Calculated properties

According to HSE06 ΔSCF, an O atom (bonded to 3 Hf at 2.08 to 2.10 Å; 5.4 Å into the amorphous HfO2 from the interface) in a stack of amorphous HfO₂ film on amorphous InGaZn₄O₇ (remark: atoms' shifts narrowly missed their lab check; one small model of the interface; includes this model's interface dipole) has an O 1s XPS peak shift towards higher binding energy from the average position inside the amorphous InGaZn₄O₇ of -0.47 eV. At the PBEsol ΔSCF on r2SCAN geometries level, a nearest-neighbor O_N–Si_N pair in β-Si₃N₄ (space group P6₃/m, no. 176) (charge 0, on the N site with 3 Si at 1.73 to 1.74 Å, atom: O with 3 Si at 1.70 to 1.92 Å, part of the defect) (remark: such values missed their lab check) shows an O 1s core-level shift with respect to O_N in the +1 charge state of -1.05 eV.